Simulation summary

r²SCAN+rVV10 gives HfO2 in the monoclinic P21/c phase (clamped to the polar phase's (101) plane at -2% biaxial strain, in its own lowest orientation) (remark: not checked against measurements; the monoclinic phase is strongly distorted) an energy relative to the polar orthorhombic Pca2_1 film of 28.4 meV per formula unit.

DFT-LDA predicts that monoclinic (P21/c) ZrO2 with Sc on 6.25% of the cation sites and compensating vacancies on 1.56% of the O sites (clamped to the polar phase's (111) plane at +3% biaxial strain, in its own lowest orientation, one quasi-random Zr30Sc2O63 cell) (remark: not checked against measurements; the polar phase is strongly distorted) has an energy relative to the polar orthorhombic Pca2_1 film of -38.4 meV per formula unit.

DFT-LDA predicts that t-phase ZrO2 (space group P42/nmc) (clamped to the polar phase's (001) plane at +2% biaxial strain, in its own lowest orientation) (remark: the same calculation in r2SCAN+rVV10 missed its lab check; the tetragonal cell is distorted, and is tetragonal only on average) has an energy relative to the polar orthorhombic Pca2_1 film of -19.2 meV per formula unit.

DFT (r2SCAN) gives antipolar orthorhombic (Pbca) HfO2 with Mg on 3.12% of the cation sites and compensating vacancies on 1.56% of the O sites (clamped to the polar phase's (001) plane at -3% biaxial strain, in its own lowest orientation, one quasi-random Hf31MgO63 cell) (remark: not checked against measurements) an energy relative to the polar orthorhombic Pca2_1 film of -85.4 meV per formula unit.

r²SCAN+rVV10 predicts that t-phase Hf0.5Zr0.5O2 (P42/nmc) with 3.12% Ca (cation-site basis) and 1.56% compensating O vacancies (O-site basis) (clamped to the polar phase's (111) plane at -3% biaxial strain, in its own lowest orientation, one quasi-random Zr16Hf15CaO63 cell) (remark: this method missed its lab check; the tetragonal cell is distorted, and is tetragonal only on average) has an energy relative to the polar orthorhombic Pca2_1 film of -23.9 meV per formula unit.

DFT (r2SCAN) gives germanium-doped Hf0.5Zr0.5O2, monoclinic P21/c polymorph, 6.25% cation-site doping (clamped to the polar phase's (001) plane at 0% biaxial strain, in its own lowest orientation, one quasi-random Hf15Zr15Ge2O64 cell) (remark: not checked against measurements) an energy relative to the polar orthorhombic Pca2_1 film of -23.7 meV per formula unit.

HSE06 on r²SCAN+rVV10 geometries gives Hf0.5Zr0.5O2 with the monoclinic P21/c structure, Mg acceptors on 3.12% of the cation sublattice, O-site vacancies (1.56%) providing charge compensation (clamped to the polar phase's (001) plane at -1% biaxial strain, in its own lowest orientation, one quasi-random Zr16Hf15MgO63 cell) (remark: not checked against measurements) an energy relative to the polar orthorhombic Pca2_1 film of -51.0 meV per formula unit.

r²SCAN+rVV10 predicts that antipolar orthorhombic (Pbca) ZrO2 with Ce on 6.25% of the cation sites (clamped to the polar phase's (111) plane at -2% biaxial strain, in its own lowest orientation, one quasi-random Zr30Ce2O64 cell) (remark: not checked against measurements) has an energy relative to the polar orthorhombic Pca2_1 film of -12.1 meV per formula unit.

HSE06 on r²SCAN+rVV10 geometries predicts that antipolar orthorhombic (Pbca) HfO2 doped with 6.25 cat.% Ce (clamped to the polar phase's (111) plane at +3% biaxial strain, in its own lowest orientation, one quasi-random Hf30Ce2O64 cell) (remark: not checked against measurements) has an energy relative to the polar orthorhombic Pca2_1 film of 4.1 meV per formula unit.

r²SCAN+rVV10 gives ZrO2 with the monoclinic P21/c structure, Al acceptors on 6.25% of the cation sublattice, O-site vacancies (1.56%) providing charge compensation (clamped to the polar phase's (001) plane at -2% biaxial strain, in its own lowest orientation, one quasi-random Zr30Al2O63 cell) (remark: not checked against measurements) an energy relative to the polar orthorhombic Pca2_1 film of -17.5 meV per formula unit.

r²SCAN+rVV10 gives antipolar orthorhombic (Pbca) HfO2 with Ti on 6.25% of the cation sites (clamped to the polar phase's (111) plane at +1% biaxial strain, in its own lowest orientation, one quasi-random Hf30Ti2O64 cell) (remark: not checked against measurements) an energy relative to the polar orthorhombic Pca2_1 film of -9.2 meV per formula unit.

DFT-LDA gives t-phase ZrO2 (P42/nmc) with 6.25% Gd (cation-site basis) and 1.56% compensating O vacancies (O-site basis) (clamped to the polar phase's (001) plane at +2% biaxial strain, in its own lowest orientation, one quasi-random Zr30Gd2O63 cell) (remark: the same calculation in r2SCAN+rVV10 missed its lab check; the tetragonal cell is distorted, and is tetragonal only on average) an energy relative to the polar orthorhombic Pca2_1 film of 9.1 meV per formula unit.

r²SCAN+rVV10 predicts that Sr-doped antipolar orthorhombic Pbca HfO2 with 3.12% Sr on the cation sites and 1.56% charge-compensating O vacancies on the O sites (clamped to the polar phase's (111) plane at +2% biaxial strain, in its own lowest orientation, one quasi-random Hf31SrO63 cell) (remark: not checked against measurements) has an energy relative to the polar orthorhombic Pca2_1 film of -9.4 meV per formula unit.

r²SCAN+rVV10 predicts that HfO2 (Pca2₁) doped with Si at 6.25% of the cation sublattice (clamped to the polar phase's (001) plane at 0% biaxial strain, in its own lowest orientation, one quasi-random Hf30Si2O64 cell) (remark: not checked against measurements) has an energy relative to the polar orthorhombic Pca2_1 film of 0.0 meV per formula unit.

DFT (r2SCAN) gives Ga-doped antipolar orthorhombic Pbca Hf0.5Zr0.5O2 with 6.25% Ga on the cation sites and 1.56% charge-compensating O vacancies on the O sites (clamped to the polar phase's (001) plane at -1% biaxial strain, in its own lowest orientation, one quasi-random Hf15Zr15Ga2O63 cell) (remark: not checked against measurements) an energy relative to the polar orthorhombic Pca2_1 film of -5.6 meV per formula unit.

HSE06 on r²SCAN+rVV10 geometries gives Ba-doped antipolar orthorhombic Pbca ZrO2 with 3.12% Ba on the cation sites and 1.56% charge-compensating O vacancies on the O sites (clamped to the polar phase's (001) plane at -1% biaxial strain, in its own lowest orientation, one quasi-random Zr31BaO63 cell) (remark: not checked against measurements) an energy relative to the polar orthorhombic Pca2_1 film of -14.6 meV per formula unit.

HSE06 on r²SCAN+rVV10 geometries gives antipolar orthorhombic (Pbca) ZrO2 with Si on 6.25% of the cation sites (clamped to the polar phase's (111) plane at -1% biaxial strain, in its own lowest orientation, one quasi-random Zr30Si2O64 cell) (remark: not checked against measurements) an energy relative to the polar orthorhombic Pca2_1 film of 30.9 meV per formula unit.

HSE06 on r²SCAN+rVV10 geometries gives t-phase Hf0.5Zr0.5O2 (P42/nmc) with 6.25% Al (cation-site basis) and 1.56% compensating O vacancies (O-site basis) (clamped to the polar phase's (001) plane at -2% biaxial strain, in its own lowest orientation, one quasi-random Hf15Zr15Al2O63 cell) (remark: the same calculation in r2SCAN+rVV10 missed its lab check) an energy relative to the polar orthorhombic Pca2_1 film of 11.1 meV per formula unit.

r²SCAN+rVV10 predicts that Hf0.5Zr0.5O2 (Pca2₁) doped with Ce at 6.25% of the cation sublattice (clamped to the polar phase's (111) plane at 0% biaxial strain, in its own lowest orientation, one quasi-random Hf15Zr15Ce2O64 cell) (remark: not checked against measurements) has an energy relative to the polar orthorhombic Pca2_1 film of 0.0 meV per formula unit.

HSE06 on r²SCAN+rVV10 geometries predicts that Y-doped antipolar orthorhombic Pbca ZrO2 with 6.25% Y on the cation sites and 1.56% charge-compensating O vacancies on the O sites (clamped to the polar phase's (111) plane at +2% biaxial strain, in its own lowest orientation, one quasi-random Zr30Y2O63 cell) (remark: not checked against measurements) has an energy relative to the polar orthorhombic Pca2_1 film of 3.8 meV per formula unit.

r²SCAN+rVV10 gives polar Pca2₁ ZrO2 containing Sr on 3.12% of cation sites together with compensating O-site vacancies on 1.56% of O sites (clamped to the polar phase's (111) plane at -1% biaxial strain, in its own lowest orientation, one quasi-random Zr31SrO63 cell) (remark: not checked against measurements) an energy relative to the polar orthorhombic Pca2_1 film of 0.0 meV per formula unit.

r²SCAN+rVV10 predicts that tetragonal (P42/nmc) Hf0.5Zr0.5O2 with La on 6.25% of the cation sites and compensating vacancies on 1.56% of the O sites (clamped to the polar phase's (111) plane at -2% biaxial strain, in its own lowest orientation, one quasi-random Hf15Zr15La2O63 cell) (remark: this method missed its lab check; the tetragonal cell is distorted, and is tetragonal only on average) has an energy relative to the polar orthorhombic Pca2_1 film of -11.2 meV per formula unit.

DFT (r2SCAN) predicts that ZrO2 (Pca2₁) doped with Ge at 6.25% of the cation sublattice (clamped to the polar phase's (001) plane at +1% biaxial strain, in its own lowest orientation, one quasi-random Zr30Ge2O64 cell) (remark: not checked against measurements) has an energy relative to the polar orthorhombic Pca2_1 film of -4.3 meV per formula unit.

HSE06 on r²SCAN+rVV10 geometries gives Hf0.5Zr0.5O2 in space group Pca2₁ (No. 29) (clamped to the polar phase's (111) plane at +2% biaxial strain, in its own lowest orientation, one quasi-random Hf16Zr16O64 cell) (remark: not checked against measurements) an energy relative to the polar orthorhombic Pca2_1 film of 0.0 meV per formula unit.